DFT results

Crystal  System  Functional  Remark  Ta 4f7/2 binding energy shift relative to the substrate peak [eV]
bare θ-TaN(0001), ending in Ta  surface Ta atom (bonded to 6 N; 2.9 Å below the surface's top heavy atom; one of 12 alike)  RPBE ΔSCF on r2SCAN+rVV10 geometries  its lab check passed, but had no case like this  -0.16